We ran r2SCAN+rVV10 on Ca<sub>2</sub>InAlSe<sub>5</sub> (No. 36) and found that its elastic stiffness constant C<sub>44</sub> is 22.2 GPa, its elastic stiffness constant C<sub>55</sub> is 31.3 GPa and its elastic stiffness constant C<sub>66</sub> is 23.0 GPa. We ran r2SCAN meta-GGA on Ta<sub>2</sub>Rh<sub>6</sub>B (No. 225) and found that its bare conduction-electron plasma energy E<sub>p</sub> is 3.27 eV, its lowest plasmon excitation energy is 11.13 eV, its α<sub>s</sub> (opaque sample) is 44 %, its T<sub>lum</sub> (film thickness 10 nm) is 12 % and its avg. Im ε<sub>inter</sub> for λ from 800 to 2500 nm is 34. When TiRhGa<sub>2</sub> (No. 63) is calculated with r2SCAN meta-GGA, the mean Bader atomic volume of titanium is 11.3 Å3, the mean Bader atomic volume of rhodium is 19.8 Å3 and the mean Bader atomic volume of gallium is 15.1 Å3. When Y<sub>4</sub>PdAg<sub>2</sub>Ga (No. 166) is calculated with r2SCAN meta-GGA, the occupation n_4d per Y atom is 2.1, the occupied Y 4d band center relative to the Fermi level is -2.13 eV, the occupation n_4d per Pd atom is 9.3, the occupied Pd 4d band center relative to the Fermi level is -3.34 eV, the occupation n_4d per Ag atom is 9.7 and the occupied Ag 4d band center relative to the Fermi level is -5.40 eV. When Hf4SnSb7 (Pm) is calculated with r2SCAN meta-GGA, the average partial charge on hafnium by Bader partitioning is 1.48 e, the average partial charge on tin by Bader partitioning is -0.35 e and the average partial charge on antimony by Bader partitioning is -0.80 e. We ran r2SCAN meta-GGA on CaIn<sub>2</sub> (No. 74) and found that its N_3d(E<sub>F</sub>) of Ca in states/(eV·Ca atom) is 0.32, its N_5s(E<sub>F</sub>) of In in states/(eV·In atom) is 0.072 and its N_5p(E<sub>F</sub>) of In in states/(eV·In atom) is 0.25. When BaMg<sub>2</sub>PdGa (No. 123) is calculated with r2SCAN meta-GGA, the ε<sub>1</sub> at 633 nm is 11 and the absorptive part ε<sub>2</sub> of the complex permittivity for 633 nm light is 18. When HfPd<sub>14</sub>Al (No. 123) is calculated with r2SCAN meta-GGA, the bare conduction-electron plasma energy E<sub>p</sub> is 4.25 eV, the minimum unscreened plasma energy over polarizations is 3.83 eV, the localized surface plasmon resonance quality factor −ε<sub>1</sub>/ε<sub>2</sub> at 633 nm is 0.36, the α<sub>s</sub> (opaque sample) is 34 %, the T<sub>lum</sub> (film thickness 10 nm) is 23 % and the width of the hyperbolic frequency range is 0.00 eV.